Relaxed structures from a DFT study of Si on Hf's site near the interface of monoclinic HfO2(001) on amorphous SiO2

They can include metastable forms and reference structures, such as a clean host or a free molecule. Learned potentials proposed many of the starting structures, and made any amorphous part.

A periodic cell (Hf49O178Si40), relaxed in r2SCAN:
267
Lattice="11.4649 0 0 0.1224 11.5557 0 0 0 26.6217" pbc="T T T"
O 0.528 4.095 0.048
O 10.495 1.845 0.1
O 2.876 8.663 0.051
O 7.939 8.855 0.108
O 3.453 11.34 0.081
O 1.17 6.743 0.195
O 6.155 4.18 0.3
O 2.775 2.317 0.5
O 9.643 5.312 0.533
O 0.587 9.322 0.501
O 7.454 0.276 0.61
O 5.465 7.041 0.72
Hf 5.679 11.424 0.689
Hf 3.555 6.806 0.931
Hf 9.994 9.033 0.972
Hf 0.78 2.256 1.223
Hf 7.76 4.507 1.245
Hf 9.122 0.806 1.398
Hf 4.73 3.21 1.384
Hf 2.408 10.113 1.525
Hf 0.134 5.601 1.581
O 3.63 4.928 1.749
Hf 6.825 7.997 1.672
O 1.195 0.336 1.768
O 8.317 2.706 1.812
O 5.872 9.746 1.884
O 10.636 7.373 2.003
O 5.477 1.465 2.357
O 10.13 10.708 2.387
O 0.919 3.796 2.543
O 7.753 6.18 2.468
O 3.288 8.38 2.512
O 10.823 1.771 2.746
O 8.615 8.684 2.722
O 6.301 4.033 2.826
O 1.686 6.295 2.799
O 3.864 10.986 2.764
O 3.537 2.866 3.216
O 10.34 5.139 3.244
O 8.14 0.574 3.276
O 1.247 9.758 3.255
O 5.872 7.584 3.475
Hf 0.222 0.023 3.645
Hf 7.158 2.317 3.697
Hf 2.631 4.646 3.692
Hf 9.495 6.988 3.715
Hf 4.835 9.365 3.728
Hf 3.982 1.076 4.016
Hf 1.765 7.952 4.098
Hf 8.665 10.319 4.087
Hf 10.879 3.383 4.174
Hf 6.325 5.704 4.185
O 1.95 0.784 4.417
O 8.876 3.054 4.518
O 4.337 5.372 4.498
O 6.653 10.035 4.464
O 11.222 7.584 4.567
O 5.867 1.327 5.022
O 10.546 10.573 5.03
O 1.341 3.654 5.107
O 8.246 5.941 5.128
O 3.606 8.279 5.065
O 11.169 1.488 5.339
O 6.63 3.788 5.389
O 2.063 6.109 5.374
O 8.944 8.408 5.386
O 4.378 10.731 5.351
O 3.604 2.074 5.896
O 1.363 8.99 5.933
O 8.278 11.338 5.905
O 10.526 4.387 5.995
O 5.99 6.608 6.04
Hf 1.609 1.744 6.29
Hf 10.857 8.635 6.341
Hf 6.287 10.986 6.295
Hf 8.511 4.089 6.356
Hf 3.923 6.366 6.397
Hf 9.906 0.444 6.681
Hf 5.321 2.783 6.716
Hf 3.128 9.647 6.698
Hf 0.854 5.102 6.802
Hf 7.695 7.376 6.803
O 8.984 2.26 7.139
O 6.754 9.173 7.136
O 2.143 11.454 7.084
O 4.487 4.57 7.193
O 11.324 6.873 7.244
O 4.169 8.064 7.509
O 10.885 10.308 7.622
O 6.22 1.089 7.653
O 1.633 3.332 7.726
O 8.615 5.711 7.815
O 2.495 5.835 7.939
O 4.779 10.572 7.943
O 0.081 1.299 7.954
O 7.059 3.663 8.01
O 9.374 8.213 8.051
O 8.791 0.096 8.477
O 4.245 2.436 8.53
O 2.041 9.284 8.582
O 11.221 4.769 8.696
O 6.587 7.038 8.698
Hf 7.9 1.899 8.894
Hf 5.552 8.805 8.886
Hf 1.049 11.155 8.876
Hf 3.309 4.269 8.986
Hf 10.286 6.538 9.053
Hf 4.686 0.642 9.274
Hf 9.322 9.882 9.305
Hf 0.163 2.901 9.37
Hf 7.091 5.231 9.451
O 2.708 0.192 9.716
O 7.367 9.482 9.733
Si 2.181 8.225 9.824
O 9.632 2.434 9.877
O 5.118 4.851 9.91
O 0.78 7.338 9.898
O 3.806 7.96 10.117
O 6.569 0.822 10.243
O 11.182 10.158 10.174
O 1.996 3.096 10.309
O 8.944 5.37 10.429
O 0.444 0.978 10.525
O 7.317 3.276 10.55
O 5.15 10.154 10.558
O 2.899 5.371 10.782
O 9.782 7.791 10.754
O 4.311 1.634 11.082
O 8.927 10.989 11.09
O 1.932 9.13 11.212
O 11.245 3.85 11.289
Hf 2.297 1.189 11.518
O 6.659 6.147 11.543
Hf 9.205 3.618 11.59
Hf 7.069 10.399 11.594
Hf 4.672 5.701 11.741
Hf 6.139 2.146 11.794
Hf 11.49 8.251 11.829
Hf 10.709 11.541 11.799
Hf 3.849 9.52 11.939
Hf 1.555 4.504 12.075
Hf 8.394 6.961 12.404
O 7.647 8.747 12.392
O 1.466 6.907 12.541
O 3.118 11.21 12.46
O 5.002 3.795 12.591
O 10.886 9.855 12.737
O 9.632 1.637 12.805
O 7.207 0.636 12.882
O 2.536 2.819 12.886
O 4.009 7.651 12.873
O 0.685 0.624 13.095
O 7.6 3.05 13.055
O 9.364 4.921 13.107
O 5.493 10.41 13.119
O 10.473 7.07 13.277
O 3.249 5.363 13.374
O 4.793 1.51 13.638
Si 3.984 2.976 13.606
Si 2.712 6.879 13.563
Si 8.242 1.682 13.654
O 0.494 4.803 13.709
Si 10.584 5.558 13.99
O 1.583 9.809 14.226
Si 5.179 11.516 14.268
O 8.037 6.878 14.377
Si 0.842 11.289 14.436
O 2.344 7.44 15.041
O 3.834 3.405 15.108
O 3.976 10.907 15.123
O 10.822 11.037 15.083
O 8.2 1.655 15.278
O 6.162 0.195 15.409
Si 1.591 8.797 15.514
O 8.952 9.112 15.496
O 1.59 0.437 15.631
O 10.365 5.326 15.579
Si 8.221 7.665 15.757
O 11.504 8.609 15.899
Si 10.343 9.76 15.977
Si 6.893 1.359 16.246
Si 2.909 11.113 16.301
O 5.993 2.712 16.429
O 6.765 7.871 16.404
Si 4.6 3.558 16.509
O 4.769 5.147 16.733
O 2.367 9.618 16.69
O 9.044 6.932 16.98
Si 10.242 5.854 17.1
O 10.21 10.279 17.486
O 3.42 0.334 17.553
O 3.554 2.99 17.588
O 0.163 6.554 17.566
O 4.569 7.701 17.64
O 7.206 0.775 17.719
Si 6.077 8.319 17.777
Si 4.211 6.134 17.903
O 6.299 9.907 17.872
O 2.633 5.971 18.112
O 9.99 4.708 18.259
Si 3.077 1.685 18.393
O 1.496 1.699 18.687
Si 7.028 11.071 18.729
Si 1.217 6.353 18.768
Si 10.062 10.561 19.056
O 5.011 5.638 19.218
O 6.659 7.693 19.17
O 10.741 0.358 19.419
O 8.467 10.665 19.373
O 1.359 7.707 19.621
O 3.96 1.697 19.726
Si 10.713 4.381 19.707
O 0.667 5.167 19.72
Si 0.376 1.457 19.84
O 10.762 9.364 19.898
O 5.951 11.369 19.894
O 11.007 2.824 19.983
Si 6.157 6.424 20.038
O 7.408 5.461 20.323
O 1.829 10.123 20.448
Si 0.743 8.908 20.483
Si 4.822 0.768 20.716
O 9.817 4.865 20.968
O 1.18 0.995 21.193
O 5.842 1.708 21.529
O 5.461 6.818 21.458
Si 8.339 5.021 21.571
Si 2.194 11.233 21.59
O 3.802 11.531 21.588
O 5.227 4.195 21.972
O 0.55 8.47 22.035
O 7.754 3.598 22.152
Si 6.252 3.006 22.377
Si 5.03 5.701 22.55
O 8.294 6.199 22.706
O 1.695 10.606 23.021
O 3.535 5.829 23.084
Si 0.727 9.325 23.397
O 5.991 5.838 23.846
O 6.067 2.496 23.911
O 10.751 9.805 23.929
Si 7.381 6.612 24.003
O 10.129 0.702 24.32
O 7.101 8.176 24.26
O 11.235 2.987 24.411
O 1.696 4.694 24.351
Si 3.208 5.187 24.547
O 8.266 10.424 24.492
O 3.534 1.444 24.58
O 1.311 8.393 24.578
O 10.691 5.501 24.753
Si 9.798 10.768 24.791
Si 4.807 2.447 24.902
O 4.133 3.904 24.925
Si 0.322 4.365 25.06
Si 11.092 1.612 25.2
O 8.13 6.033 25.325
Si 7.263 9.427 25.297
O 1.127 1.066 25.655
O 3.443 6.242 25.688
O 5.933 10.214 25.72
Si 9.678 6.223 25.78
Si 2.758 1.108 25.969
O 10.135 7.732 26.001
Si 1.374 8.224 26.178
O 5.215 1.848 26.371
O 9.973 10.771 26.408

A periodic cell (Hf49O178Si40, charge +2), relaxed in r2SCAN:
267
Lattice="11.4649 0 0 0.1224 11.5557 0 0 0 26.6217" pbc="T T T"
O 10.493 1.84 0.111
O 0.544 4.081 0.059
O 2.903 8.649 0.09
O 7.953 8.842 0.116
O 3.448 11.32 0.1
O 1.207 6.737 0.238
O 6.147 4.157 0.316
O 2.793 2.292 0.535
O 9.654 5.301 0.547
O 0.608 9.307 0.522
O 7.458 0.251 0.641
Hf 5.686 11.4 0.655
O 5.497 6.991 0.752
Hf 3.582 6.781 0.921
Hf 10.012 9.016 0.974
Hf 0.787 2.231 1.216
Hf 7.763 4.494 1.238
Hf 9.135 0.784 1.401
Hf 4.719 3.195 1.382
Hf 2.41 10.096 1.547
Hf 0.143 5.583 1.582
Hf 6.843 7.996 1.668
O 1.19 0.308 1.799
O 8.309 2.69 1.822
O 3.599 4.909 1.768
O 5.844 9.72 1.879
O 10.658 7.364 2.038
O 5.473 1.46 2.381
O 10.143 10.692 2.428
O 7.763 6.165 2.48
O 0.918 3.771 2.55
O 3.284 8.347 2.567
O 8.625 8.671 2.733
O 10.817 1.749 2.75
O 6.303 4.034 2.835
O 3.854 10.973 2.79
O 1.646 6.263 2.888
O 10.323 5.109 3.239
O 8.153 0.561 3.3
O 3.548 2.86 3.262
O 1.256 9.732 3.311
O 5.901 7.583 3.499
Hf 0.215 0 3.662
Hf 7.144 2.291 3.673
Hf 2.617 4.615 3.705
Hf 9.504 6.963 3.708
Hf 4.842 9.346 3.72
Hf 3.978 1.056 4.025
Hf 10.856 3.347 4.139
Hf 1.766 7.929 4.135
Hf 8.682 10.301 4.096
Hf 6.335 5.694 4.16
O 1.941 0.799 4.433
O 8.847 3.046 4.53
O 4.327 5.409 4.478
O 6.658 10.048 4.452
O 11.229 7.521 4.628
O 5.865 1.321 5.05
O 1.294 3.617 5.111
O 8.225 5.927 5.148
O 3.648 8.252 5.146
O 10.561 10.53 5.087
O 4.37 10.725 5.341
O 11.142 1.465 5.353
O 6.586 3.793 5.407
O 8.945 8.385 5.388
O 2.072 6.054 5.494
O 8.288 11.302 5.941
O 3.601 2.008 5.971
O 10.493 4.41 5.963
O 1.375 8.925 5.989
O 5.968 6.597 6.065
Hf 1.592 1.739 6.287
Hf 3.96 6.352 6.345
Hf 6.29 10.992 6.267
Hf 8.472 4.056 6.35
Hf 10.849 8.606 6.365
Hf 9.91 0.412 6.719
Hf 5.32 2.771 6.728
Hf 3.126 9.686 6.682
Hf 0.726 5.056 6.781
Hf 7.719 7.353 6.788
O 2.068 11.375 7.025
O 8.982 2.239 7.147
O 6.698 9.132 7.095
O 4.29 4.538 7.152
O 11.351 6.859 7.341
O 6.209 1.06 7.662
O 1.672 3.423 7.716
O 3.989 7.99 7.733
O 10.905 10.263 7.702
O 8.601 5.683 7.824
O 4.774 10.542 7.918
O 0.124 1.279 7.957
O 7.027 3.648 7.996
O 9.35 8.194 8.029
O 2.536 6.153 8.235
O 8.843 0.083 8.535
O 4.366 2.479 8.634
O 11.121 4.662 8.63
O 2.111 9.185 8.646
O 6.617 7.049 8.708
Hf 7.897 1.869 8.901
Hf 5.686 8.841 8.886
Hf 1.088 11.07 8.889
Hf 3.316 4.196 9.008
Si 2.709 7.654 9.012
Hf 10.224 6.46 9.09
Hf 4.694 0.601 9.267
Hf 0.115 2.839 9.37
Hf 9.407 9.82 9.361
O 2.685 0.379 9.515
Hf 7.089 5.214 9.457
O 7.402 9.564 9.691
O 9.595 2.426 9.89
O 5.114 4.905 9.851
O 1.038 7.494 9.931
O 3.873 7.847 10.231
O 6.572 0.825 10.267
O 1.988 3.018 10.272
O 11.317 10.036 10.281
O 8.955 5.36 10.434
O 0.408 0.913 10.516
O 5.141 10.128 10.509
O 7.289 3.282 10.551
O 0.437 6.317 10.639
O 2.919 5.309 10.728
O 9.715 7.92 10.656
O 8.975 10.949 11.134
O 4.288 1.444 11.163
O 11.229 3.678 11.33
Hf 2.262 1.128 11.477
O 6.684 6.119 11.514
Hf 9.191 3.615 11.621
Hf 7.05 10.468 11.569
Hf 4.67 5.766 11.706
Hf 6.106 2.174 11.803
Hf 11.491 8.339 11.752
O 2.566 10.717 11.793
Hf 1.536 4.484 11.942
Hf 3.871 9.344 11.89
Hf 10.73 11.554 11.891
O 7.499 8.772 12.347
Hf 8.36 7.029 12.381
O 4.926 3.83 12.548
O 1.979 8.003 12.458
O 2.501 2.818 12.842
O 10.922 9.869 12.793
O 7.158 0.649 12.886
O 9.607 1.617 12.85
O 4.369 7.617 12.992
O 5.281 10.528 13.016
O 7.59 3.056 13.055
O 9.415 4.983 13.07
O 0.746 0.703 13.155
O 3.075 5.571 13.18
O 10.46 7.215 13.179
O 0.592 5.236 13.474
Si 2.862 7.133 13.54
Si 3.928 3.009 13.59
O 4.75 1.563 13.66
Si 8.207 1.68 13.68
Si 10.606 5.72 13.913
Si 5.005 0.009 14.272
O 8.068 6.93 14.334
O 1.6 9.989 14.327
Si 0.829 11.423 14.547
O 3.776 3.557 15.049
O 2.4 7.565 15.028
O 3.862 11.061 15.078
O 10.782 11.129 15.101
O 8.144 1.658 15.291
O 6.147 0.152 15.38
O 10.494 5.415 15.493
Si 1.611 8.901 15.539
O 8.962 9.148 15.465
Si 8.237 7.701 15.739
O 1.533 0.561 15.774
O 11.517 8.678 15.876
Si 10.337 9.812 15.978
Si 6.826 1.347 16.246
O 5.891 2.68 16.349
O 6.784 7.886 16.387
Si 2.881 11.202 16.358
Si 4.545 3.599 16.475
O 4.78 5.17 16.731
O 2.384 9.692 16.74
O 9.073 6.927 16.912
Si 10.301 5.887 17.044
O 3.494 3.025 17.541
O 0.184 6.622 17.548
O 10.192 10.29 17.494
O 3.487 0.386 17.573
O 4.587 7.721 17.62
O 7.142 0.794 17.719
Si 6.095 8.325 17.77
Si 4.216 6.161 17.9
O 6.315 9.912 17.863
O 2.637 6.012 18.088
O 10.043 4.717 18.174
Si 3.097 1.732 18.413
O 1.523 1.679 18.715
Si 7.008 11.082 18.739
Si 1.228 6.394 18.76
Si 10.053 10.579 19.069
O 4.998 5.66 19.22
O 6.676 7.689 19.157
O 10.741 0.37 19.417
O 8.456 10.703 19.375
O 1.362 7.735 19.632
O 4.011 1.781 19.723
Si 10.727 4.396 19.651
O 0.675 5.19 19.684
Si 0.374 1.467 19.846
O 11.015 2.843 19.939
O 10.749 9.378 19.91
O 5.916 11.369 19.889
Si 6.16 6.428 20.034
O 7.398 5.449 20.313
Si 0.733 8.929 20.495
O 1.81 10.152 20.463
Si 4.82 0.799 20.715
O 9.815 4.878 20.901
O 1.146 1.018 21.222
O 5.867 1.693 21.545
Si 8.352 5.011 21.543
O 5.478 6.817 21.463
O 3.657 0.029 21.575
Si 2.177 11.262 21.602
O 5.248 4.184 21.976
O 7.779 3.59 22.144
O 0.552 8.485 22.051
Si 6.279 2.998 22.377
Si 5.051 5.692 22.546
O 8.319 6.178 22.697
O 1.704 10.62 23.041
O 3.557 5.809 23.091
Si 0.752 9.327 23.414
O 6.01 5.826 23.848
O 6.085 2.494 23.92
Si 7.407 6.588 23.988
O 10.783 9.786 23.989
O 10.142 0.69 24.338
O 7.137 8.155 24.259
O 11.242 2.985 24.419
O 1.721 4.679 24.369
Si 3.235 5.17 24.548
O 8.287 10.417 24.515
O 3.544 1.431 24.595
O 1.349 8.39 24.598
O 10.722 5.502 24.77
Si 9.818 10.759 24.814
Si 4.825 2.433 24.903
O 4.146 3.887 24.966
Si 0.344 4.356 25.065
Si 11.096 1.613 25.207
O 8.148 6.014 25.325
Si 7.286 9.402 25.289
O 1.133 1.084 25.698
O 3.468 6.232 25.692
O 5.95 10.185 25.718
Si 9.691 6.205 25.785
Si 2.771 1.095 25.981
O 10.155 7.711 26.035
Si 1.403 8.213 26.193
O 5.225 1.822 26.38
O 9.981 10.769 26.443

A periodic cell (Hf49O178Si40), relaxed in r2SCAN:
267
Lattice="11.4649 0 0 0.1224 11.5557 0 0 0 26.6217" pbc="T T T"
O 2.889 8.678 0.036
O 10.492 1.852 0.102
O 0.531 4.103 0.052
O 7.945 8.867 0.107
O 3.453 11.351 0.081
O 1.201 6.753 0.236
O 6.143 4.192 0.314
O 2.774 2.328 0.508
O 9.643 5.314 0.538
O 0.594 9.326 0.497
O 7.452 0.291 0.597
O 5.491 7.052 0.695
Hf 5.68 11.435 0.675
Hf 3.585 6.819 0.912
Hf 10.001 9.039 0.975
Hf 0.778 2.26 1.223
Hf 7.756 4.516 1.25
Hf 9.117 0.813 1.397
Hf 4.716 3.226 1.395
Hf 2.407 10.118 1.518
Hf 0.137 5.602 1.595
Hf 6.831 8.015 1.671
O 1.195 0.344 1.776
O 8.312 2.715 1.814
O 3.619 4.955 1.764
O 5.862 9.759 1.875
O 10.643 7.38 2.011
O 5.462 1.473 2.361
O 10.125 10.717 2.391
O 0.911 3.79 2.548
O 7.746 6.192 2.465
O 3.272 8.377 2.496
O 10.81 1.768 2.748
O 8.617 8.692 2.72
O 6.295 4.041 2.836
O 3.848 10.994 2.767
O 1.644 6.271 2.884
O 3.535 2.884 3.235
O 10.316 5.133 3.233
O 1.234 9.761 3.243
O 8.124 0.581 3.267
O 5.865 7.598 3.467
Hf 0.22 0.029 3.653
Hf 7.141 2.318 3.7
Hf 2.628 4.65 3.734
Hf 9.49 6.993 3.715
Hf 4.833 9.381 3.719
Hf 3.975 1.081 4.027
Hf 1.745 7.97 4.097
Hf 8.664 10.332 4.091
Hf 10.856 3.374 4.154
Hf 6.315 5.718 4.18
O 1.939 0.804 4.437
O 8.848 3.061 4.529
O 4.323 5.418 4.506
O 6.652 10.05 4.459
O 11.217 7.563 4.581
O 5.85 1.357 5.031
O 3.589 8.289 5.041
O 10.543 10.587 5.033
O 1.299 3.659 5.105
O 8.237 5.952 5.122
O 4.382 10.753 5.328
O 11.158 1.505 5.352
O 6.59 3.824 5.415
O 8.95 8.422 5.375
O 2.075 6.102 5.513
O 3.59 2.09 5.921
O 1.348 9.018 5.894
O 8.282 11.376 5.899
O 10.499 4.419 5.967
O 5.991 6.615 6.039
Hf 1.599 1.767 6.311
Hf 10.854 8.647 6.341
Hf 6.286 11.01 6.295
Hf 8.466 4.102 6.367
Hf 3.951 6.451 6.418
Hf 9.905 0.459 6.7
Hf 3.122 9.668 6.675
Hf 5.28 2.833 6.752
Hf 0.734 5.098 6.78
Hf 7.708 7.393 6.807
O 6.806 9.205 7.121
O 2.137 11.447 7.065
O 8.991 2.289 7.154
O 4.307 4.628 7.212
O 11.313 6.88 7.238
O 4.273 8.161 7.428
O 6.208 1.135 7.645
O 10.89 10.32 7.621
O 1.674 3.464 7.725
O 8.601 5.703 7.8
O 4.801 10.614 7.91
O 0.14 1.315 7.962
O 7.02 3.686 8.014
O 9.377 8.216 8.043
O 2.596 6.32 8.342
O 8.8 0.107 8.493
O 2.059 9.138 8.498
O 4.262 2.502 8.58
O 11.168 4.734 8.657
O 6.617 7.046 8.686
Hf 7.901 1.912 8.903
Hf 5.588 8.828 8.877
Hf 1.094 11.075 8.873
Hf 3.298 4.336 9.061
Hf 10.273 6.537 9.07
Hf 4.698 0.655 9.262
Hf 9.338 9.873 9.324
Hf 0.168 2.899 9.387
Hf 7.095 5.25 9.474
Si 2.285 7.771 9.488
O 2.719 0.202 9.657
O 7.393 9.478 9.74
O 0.678 7.186 9.84
O 9.64 2.431 9.882
O 5.117 4.859 9.93
O 3.98 7.877 10.029
O 6.586 0.826 10.234
O 11.223 10.114 10.166
O 2.006 3.114 10.31
O 8.957 5.368 10.436
O 0.46 0.943 10.523
O 5.161 10.179 10.501
O 7.321 3.277 10.555
O 9.757 7.822 10.737
O 2.899 5.397 10.848
O 2.011 8.801 10.994
O 4.312 1.587 11.095
O 8.956 10.949 11.121
O 11.249 3.844 11.294
Hf 2.306 1.148 11.515
O 6.684 6.13 11.549
Hf 9.205 3.602 11.604
Hf 7.058 10.388 11.596
Hf 0.108 8.201 11.723
Hf 6.141 2.127 11.799
Hf 4.698 5.705 11.778
Hf 3.801 9.38 11.757
Hf 10.748 11.498 11.812
Hf 1.547 4.489 12.121
O 2.984 11.038 12.287
Hf 8.428 6.976 12.401
O 7.618 8.736 12.402
O 5.005 3.773 12.599
O 1.457 6.835 12.588
O 11.013 9.799 12.692
O 9.639 1.606 12.801
O 4.012 7.602 12.845
O 7.205 0.61 12.876
O 2.537 2.792 12.883
O 0.701 0.638 13.121
O 7.603 3.016 13.059
O 9.349 4.888 13.128
O 5.441 10.407 13.06
O 10.484 7.026 13.214
O 3.272 5.332 13.426
O 4.776 1.478 13.617
Si 8.25 1.645 13.649
Si 3.982 2.953 13.607
Si 2.723 6.847 13.583
O 0.469 4.74 13.739
Si 10.575 5.542 13.987
Si 5.167 11.479 14.238
O 1.6 9.823 14.257
O 8.078 6.881 14.381
Si 0.845 11.29 14.453
O 2.369 7.444 15.048
O 10.805 11.021 15.046
O 3.819 3.346 15.118
O 3.938 10.93 15.091
O 8.197 1.61 15.272
O 6.152 0.15 15.385
Si 1.608 8.797 15.524
O 8.957 9.111 15.521
O 10.368 5.353 15.585
O 1.559 0.428 15.679
Si 8.234 7.659 15.767
O 11.517 8.607 15.906
Si 10.356 9.758 15.977
Si 6.882 1.311 16.229
Si 2.906 11.108 16.305
O 5.987 2.669 16.419
O 6.766 7.856 16.393
Si 4.599 3.521 16.509
O 4.77 5.114 16.719
O 2.39 9.607 16.706
O 9.045 6.932 17.004
Si 10.249 5.86 17.11
O 3.443 0.324 17.549
O 10.25 10.304 17.479
O 3.563 2.976 17.609
O 0.169 6.558 17.582
O 4.573 7.666 17.633
O 7.198 0.735 17.705
Si 6.077 8.29 17.769
Si 4.217 6.099 17.893
O 6.286 9.878 17.881
O 2.639 5.944 18.112
O 10.003 4.703 18.263
Si 3.09 1.663 18.403
O 1.51 1.664 18.701
Si 7.031 11.04 18.726
Si 1.23 6.343 18.776
Si 10.078 10.55 19.052
O 5.023 5.602 19.205
O 6.668 7.66 19.156
O 8.478 10.633 19.356
O 10.741 0.345 19.452
O 1.387 7.693 19.634
O 3.975 1.671 19.735
Si 10.725 4.37 19.711
O 0.677 5.16 19.731
Si 0.388 1.441 19.855
O 10.779 9.343 19.881
O 5.972 11.349 19.906
O 11.027 2.814 19.986
Si 6.163 6.394 20.025
O 7.415 5.435 20.323
Si 0.755 8.896 20.483
O 1.838 10.114 20.456
Si 4.838 0.745 20.725
O 9.826 4.848 20.973
O 1.193 0.984 21.211
O 5.464 6.798 21.441
O 5.853 1.69 21.542
Si 8.347 5.006 21.572
Si 2.207 11.22 21.601
O 3.817 11.511 21.6
O 5.235 4.181 21.976
O 0.549 8.464 22.036
O 7.764 3.586 22.161
Si 6.261 2.993 22.382
Si 5.036 5.691 22.542
O 8.298 6.191 22.704
O 1.71 10.587 23.031
O 3.538 5.82 23.072
Si 0.732 9.312 23.401
O 5.993 5.843 23.84
O 6.073 2.494 23.92
O 10.762 9.803 23.938
Si 7.387 6.611 23.997
O 10.137 0.703 24.32
O 7.112 8.176 24.258
O 11.232 2.996 24.415
O 1.7 4.695 24.354
Si 3.212 5.192 24.539
O 8.275 10.427 24.49
O 3.532 1.458 24.583
O 1.305 8.369 24.581
O 10.7 5.512 24.76
Si 9.807 10.769 24.793
Si 4.809 2.457 24.905
O 4.14 3.915 24.928
Si 0.326 4.371 25.064
Si 11.091 1.62 25.202
O 8.133 6.033 25.323
Si 7.27 9.43 25.292
O 1.127 1.081 25.663
O 3.448 6.256 25.672
O 5.939 10.219 25.712
Si 9.679 6.224 25.785
Si 2.759 1.121 25.972
O 10.141 7.731 26.012
Si 1.386 8.223 26.183
O 5.21 1.86 26.378
O 9.978 10.775 26.411
